DFT results

non-crystalline In-Ga oxide of metal composition In:Ga = 1:5, O atom (bonded to 3 Ga; 2.66 Å from the defect) at an O vacancy holding one H (charge -1; as H on metal; the missing O was bonded to 1 In and 2 Ga; nearest metals Ga at 1.4 Å, Ga at 1.6 Å, In at 2.4 Å, Ga at 2.8 Å and Ga at 3.4 Å); HSE06 on r²SCAN geometries (remark: such values missed their lab check; a learned potential made the glass; metals trap two of the electrons, and in HSE06 such forms are almost never as stable as charge +1); oxygen-17 quadrupolar coupling C_Q: 5.77 MHz
amorphous Ga-Zn oxide (Ga:Zn = 5:1), O atom (bonded to 2 Ga and 1 Zn; 3.81 Å from the defect) at two interstitial H from a split H2 (charge 0; as one H on metal and a hydroxyl; the metals nearest to either H are Ga at 1.6 Å, Ga at 2.4 Å, Ga at 2.5 Å, Zn at 2.8 Å and Ga at 3.0 Å); HSE06 on r²SCAN geometries (remark: such values missed their lab check; a learned potential made the glass); oxygen-17 quadrupolar coupling C_Q: 5.25 MHz
non-crystalline Ga-Zn oxide of metal composition Ga:Zn = 2:1, O atom (bonded to 2 Ga and 1 Zn; 3.24 Å from the defect) at an O vacancy (charge +2; the missing O was bonded to 2 Ga and 1 Zn; nearest metals Ga at 1.9 Å, Ga at 2.2 Å, Zn at 2.5 Å, Ga at 3.4 Å and Ga at 3.5 Å); LAK on r²SCAN geometries (remark: such values missed their lab check; a learned potential made the glass); oxygen-17 quadrupolar coupling C_Q: 4.76 MHz
a-InGaZnO (In:Ga:Zn = 1:4:1), O atom (bonded to 3 Ga at 1.84 to 2.01 Å), no defects, quench #3; HSE06 on r²SCAN geometries (remark: such values missed their lab check; a learned potential made the glass; the sign means little, as η is near 1); oxygen-17 quadrupolar coupling C_Q: -3.40 MHz
amorphous In2O3, O atom (bonded to 4 In at 2.14 to 2.38 Å), defect-free, quenched sample 6; HSE06 on r²SCAN geometries (remark: such values missed their lab check; a learned potential made the glass; the sign means little, as η is near 1); oxygen-17 quadrupolar coupling C_Q: 3.31 MHz
amorphous In-Zn oxide (In:Zn = 2:1), O atom (bonded to 2 In and 2 Zn; 2.90 Å from the defect) at an O vacancy (charge 0; the missing O was bonded to 2 In and 1 Zn; nearest metals In at 1.5 Å, In at 1.9 Å, Zn at 2.1 Å, Zn at 3.6 Å and In at 3.6 Å); LAK on r²SCAN geometries (remark: such values missed their lab check; a learned potential made the glass; includes a lasting rearrangement of the glass); oxygen-17 quadrupolar coupling C_Q: 1.28 MHz
amorphous In-Zn oxide (In:Zn = 5:1), O atom (bonded to 3 In and 1 Zn at 1.95 to 2.19 Å), defect-free, quenched sample 5; HSE06 on r²SCAN geometries (remark: such values missed their lab check; a learned potential made the glass); oxygen-17 quadrupolar coupling C_Q: -0.93 MHz
amorphous In-Ga-Zn oxide (In:Ga:Zn = 2:3:1), O atom (bonded to 1 In and 2 Ga; 3.91 Å from the defect) at interstitial H (charge -1; as a hydroxyl; nearest metals In at 2.6 Å, Ga at 2.8 Å, In at 2.9 Å, Ga at 3.0 Å and In at 3.1 Å); r²SCAN (remark: such values missed their lab check; a learned potential made the glass; metals trap two of the electrons, and in HSE06 such forms are almost never as stable as charge +1; includes a lasting rearrangement of the glass); oxygen-17 quadrupolar coupling C_Q: 4.12 MHz; quadrupolar asymmetry: 0.37
a-InGaZnO (In:Ga:Zn = 1:2:1), O atom (bonded to 2 Ga and 1 Zn; to 1 In, 2 Ga and 1 Zn without the defect; 2.76 Å from the defect) at interstitial H (charge -1; as a hydroxyl; nearest metals Ga at 2.4 Å, Ga at 2.4 Å, In at 2.8 Å, Ga at 2.9 Å and Ga at 3.0 Å); LAK on r²SCAN geometries (remark: such values missed their lab check; a learned potential made the glass; it may ionize in a larger cell; metals trap two of the electrons, and in HSE06 such forms are almost never as stable as charge +1; includes a lasting rearrangement of the glass); oxygen-17 quadrupolar coupling C_Q: 4.88 MHz
a-InGaZnO (In:Ga:Zn = 3:2:1), O atom (bonded to 2 In and 2 Ga; 3.39 Å from the defect) at interstitial H (charge -1; as a hydroxyl; nearest metals Zn at 2.4 Å, Ga at 2.4 Å, Ga at 2.5 Å, Ga at 2.7 Å and In at 2.9 Å); HSE06 on r²SCAN geometries (remark: such values missed their lab check; a learned potential made the glass; metals trap two of the electrons, and in HSE06 such forms are almost never as stable as charge +1; includes a lasting rearrangement of the glass); oxygen-17 quadrupolar coupling C_Q: -3.13 MHz
a-InGaZnO (In:Ga:Zn = 1:1:2), O atom (bonded to 2 Ga and 1 Zn; 3.52 Å from the defect) at an O vacancy with one H 4.8 Å away (charge -1; as H on metal; the missing O was bonded to 1 In and 2 Zn; the metals nearest to the vacant site are In at 1.4 Å, Zn at 2.0 Å, Zn at 2.5 Å, Zn at 3.1 Å and Zn at 3.3 Å); HSE06 on r²SCAN geometries (remark: such values missed their lab check; a learned potential made the glass; metals trap two of the electrons, and in HSE06 such forms are almost never as stable as charge +1); oxygen-17 quadrupolar coupling C_Q: 5.67 MHz
non-crystalline In-Ga oxide of metal composition In:Ga = 2:1, O atom (bonded to 3 In and 1 Ga; 2.83 Å from the defect) at two interstitial H from a split H2 (charge 0; as one H on metal and a hydroxyl; the metals nearest to either H are In at 1.7 Å, Ga at 2.5 Å, In at 2.7 Å, In at 2.8 Å and In at 3.0 Å); LAK on r²SCAN geometries (remark: such values missed their lab check; a learned potential made the glass); oxygen-17 quadrupolar coupling C_Q: -1.41 MHz
non-crystalline Ga-Zn oxide of metal composition Ga:Zn = 1:5, O atom (bonded to 2 Ga and 1 Zn at 1.84 to 1.94 Å), no defects, quench #7; HSE06 on r²SCAN geometries (remark: such values missed their lab check; a learned potential made the glass); oxygen-17 quadrupolar coupling C_Q: 5.65 MHz
a-InGaZnO (In:Ga:Zn = 1:3:2), O atom (bonded to 2 In and 2 Zn; 2.59 Å from the defect) at interstitial H (charge -1; as a hydroxyl; nearest metals Zn at 2.4 Å, Ga at 2.4 Å, In at 2.7 Å, Zn at 2.8 Å and Zn at 2.8 Å); HSE06 on r²SCAN geometries (remark: such values missed their lab check; a learned potential made the glass; metals trap two of the electrons, and in HSE06 such forms are almost never as stable as charge +1); oxygen-17 quadrupolar coupling C_Q: 1.80 MHz
amorphous Ga-Zn oxide (Ga:Zn = 1:2), O atom (bonded to 2 Ga and 1 Zn; 3.08 Å from the defect) at an O vacancy (charge 0; the missing O was bonded to 1 Ga and 2 Zn; nearest metals Ga at 1.5 Å, Zn at 1.5 Å, Zn at 2.1 Å, Ga at 3.2 Å and Zn at 3.4 Å); r²SCAN (remark: such values missed their lab check; a learned potential made the glass); oxygen-17 quadrupolar coupling C_Q: 5.54 MHz; quadrupolar asymmetry: 0.58
non-crystalline In-Zn oxide of metal composition In:Zn = 1:2, O atom (bonded to 2 In and 2 Zn at 1.97 to 2.25 Å), no defects, quench #6; r²SCAN (remark: such values missed their lab check; a learned potential made the glass); oxygen-17 quadrupolar coupling C_Q: 5.52 MHz; quadrupolar asymmetry: 0.71
InGaZnO4 quenched into the amorphous state at 3 K ps⁻¹, O atom (bonded to 1 In, 1 Ga and 2 Zn at 1.88 to 2.20 Å), no defects, quench #6; r²SCAN (remark: such values missed their lab check; a learned potential made the glass); oxygen-17 quadrupolar coupling C_Q: 1.56 MHz; quadrupolar asymmetry: 0.85
a-InGaZnO (In:Ga:Zn = 4:1:1), O atom (bonded to 4 In; 3.32 Å from the defect) at interstitial H (charge -1; as a hydroxyl; nearest metals In at 2.6 Å, In at 2.6 Å, In at 2.7 Å, Ga at 3.1 Å and In at 3.1 Å); HSE06 on r²SCAN geometries (remark: such values missed their lab check; a learned potential made the glass; metals trap two of the electrons, and in HSE06 such forms are almost never as stable as charge +1; includes a lasting rearrangement of the glass); oxygen-17 quadrupolar coupling C_Q: -2.09 MHz
non-crystalline Ga-Zn oxide of metal composition Ga:Zn = 1:1, O atom (bonded to 2 Ga and 1 Zn; 3.34 Å from the defect) at interstitial H (charge -1; as a hydroxyl; nearest metals Zn at 2.4 Å, Ga at 2.5 Å, Ga at 2.6 Å, Zn at 2.7 Å and Ga at 3.0 Å); HSE06 on r²SCAN geometries (remark: such values missed their lab check; a learned potential made the glass; metals trap two of the electrons; includes a lasting rearrangement of the glass); oxygen-17 quadrupolar coupling C_Q: 4.66 MHz
a-InGaZnO (In:Ga:Zn = 2:1:3), O atom (bonded to 1 In, 1 Ga and 2 Zn; 2.65 Å from the defect) at an O vacancy holding one H (charge -1; as H on metal; the missing O was bonded to 1 In and 3 Zn; nearest metals In at 1.6 Å, Zn at 2.0 Å, Zn at 2.0 Å, Zn at 2.2 Å and Zn at 3.1 Å); LAK on r²SCAN geometries (remark: such values missed their lab check; a learned potential made the glass; it may ionize in a larger cell; metals trap two of the electrons, and in HSE06 such forms are almost never as stable as charge +1; the sign means little, as η is near 1); oxygen-17 quadrupolar coupling C_Q: 2.94 MHz
non-crystalline In-Ga oxide of metal composition In:Ga = 3:1, O atom (bonded to 2 In and 1 Ga at 1.86 to 2.12 Å), no defects, quench #7; r²SCAN (remark: such values missed their lab check; a learned potential made the glass); oxygen-17 quadrupolar coupling C_Q: 6.45 MHz; quadrupolar asymmetry: 0.39
a-InGaZnO (In:Ga:Zn = 2:1:2), O atom (bonded to 1 In and 2 Zn; 3.09 Å from the defect) at interstitial H (charge -1; as a hydroxyl; nearest metals Zn at 2.5 Å, In at 2.7 Å, In at 2.8 Å, In at 3.0 Å and Zn at 3.1 Å); LAK on r²SCAN geometries (remark: such values missed their lab check; a learned potential made the glass; metals trap two of the electrons, and in HSE06 such forms are almost never as stable as charge +1; includes a lasting rearrangement of the glass); oxygen-17 quadrupolar coupling C_Q: 5.02 MHz
a-InGaZnO (In:Ga:Zn = 1:1:4), O atom (bonded to 1 In, 1 Ga and 2 Zn; to 1 In, 1 Ga and 1 Zn without the defect; 3.79 Å from the defect) at interstitial H (charge -1; as a hydroxyl; nearest metals Zn at 2.3 Å, Zn at 2.7 Å, Zn at 2.7 Å, Ga at 2.8 Å and In at 2.8 Å); HSE06 on r²SCAN geometries (remark: such values missed their lab check; a learned potential made the glass; metals trap two of the electrons, and in HSE06 such forms are almost never as stable as charge +1; includes a lasting rearrangement of the glass); oxygen-17 quadrupolar coupling C_Q: -2.66 MHz
amorphous In-Ga-Zn oxide (In:Ga:Zn = 10:1:1), O atom (bonded to 4 In; 3.34 Å from the defect) at an O vacancy (charge 0; the missing O was bonded to 4 In; nearest metals In at 1.7 Å, In at 2.0 Å, In at 2.5 Å, In at 2.9 Å and Zn at 3.7 Å); LAK on r²SCAN geometries (remark: such values missed their lab check; a learned potential made the glass; the sign means little, as η is near 1); oxygen-17 quadrupolar coupling C_Q: 2.28 MHz